Sm2O2S (P-3m1); r²SCAN; convex hull distance ΔE_hull 0.0 meV atom⁻¹
V₃Ga₂Al (No. 65); r²SCAN; convex hull distance ΔE_hull 9 meV atom⁻¹
Na₄InNp₃N₈ (No. 12); r²SCAN; convex hull distance ΔE_hull 50 meV atom⁻¹
NiPd₆Cu (No. 123); r²SCAN; convex hull distance ΔE_hull 21 meV atom⁻¹
MgIn6Sn (P4/mmm); r²SCAN; convex hull distance ΔE_hull 63 meV atom⁻¹
Zr₂CuSi (No. 11); r²SCAN; convex hull distance ΔE_hull 46 meV atom⁻¹; cohesion energy 5.59 eV atom⁻¹; D(EF) 0.59 per eV per atom; γ_band 5.52 mJ/(mol K²)
Rb₈Br₄Cl₃ (No. 12); r²SCAN+rVV10; convex hull distance ΔE_hull 31 meV atom⁻¹; cohesion energy 3.04 eV atom⁻¹; density 3.02 g/cc
(O2)RhF5 (C2/m); r²SCAN+rVV10; convex hull distance ΔE_hull 49 meV atom⁻¹; cohesion energy 3.13 eV atom⁻¹; D(EF) 0.74 per eV per atom; γ_band 13.92 mJ/(mol K²); density 3.55 g/cc